According to r2SCAN+rVV10, a freestanding (-111)-oriented monoclinic HfO2 (P21/c) thin film with a thickness of 6 cation layers (unpassivated) (remark: not checked against measurements) has a mean bond length in cation layer 1 (counted from the surface, mean of both faces) of 2.106 Å, a mean bond length in cation layer 2 (counted from the surface, mean of both faces) of 2.125 Å and a mean bond length in cation layer 3 (counted from the surface, mean of both faces) of 2.124 Å.